r²SCAN run on Ba3Si5 (Cmcm, No. 63) finished: spectral position of the reflectivity minimum = 630 nm, R at the reflectance dip = 33 %